Calculated properties

| Compound | System | Functional | Remark | Energy referenced to the average over O sites, charge +2 [eV] |
|---|---|---|---|---|
| an O vacancy in amorphous InGaZnO4 of low density (4.75 g/cm³) | mean over O sites bonded to 2 In + 1 Ga + 1 Zn | r2SCAN | a learned potential made the glass; not checked against measurements | 0.02 |